DFT results

With BEEF-vdW on rev-vdW-DF2 geometries, we obtain for an ordered monolayer of the alcohol C4H10O (R-OH → RO* + H*, R = butyl, H* on a surface anion) on unfunctionalized GaN(101̄0) (remark: not checked against measurements; a small difference, which magnifies errors) a reaction energy ΔEr per molecule inserted into the monolayer (from 2.43 to 3.04 molecules/nm², negative if downhill) of -3.2 eV and a reaction energy ΔEr per molecule inserted into the monolayer (from 3.04 to 4.06 molecules/nm², negative if downhill) of -2.0 eV.
Calculations on an ordered monolayer of the phosphonic acid C6H7O3P (R-PO(OH)2 → RPO3H* + ½ H2, R = phenyl) on bare θ-TaN(0001), ending in Ta with rev-vdW-DF2 (remark: not checked against measurements; the uncoated surface has a lower, rebuilt form; a small difference, which magnifies errors; at one density or more, a packing with broken molecules is lower, so the layer may not last; at one density or more, not every molecule is bonded to the surface; at one density or more, a ring has leant over, and binds through its carbons; at one density or more, a proton has passed between the heads, so the equation gives their average form) yield a reaction energy ΔEr per molecule inserted into the monolayer (from 3.84 to 4.48 molecules/nm², negative if downhill) of -2.4 eV.